DFT results

formula & symmetry & method & E_form [eV atom⁻¹] \\
\hline
Ba16CuZn3Ga4N16 & Imm2 & optB86b-vdW & -0.61 \\
Sn3IrF3 & R-3c & r²SCAN+rVV10 & -1.73 \\
Zn3InGe4O12 & R3 & r2SCAN & -1.66 \\
InSbSe3 & C2/m & r²SCAN+rVV10 & -0.49 \\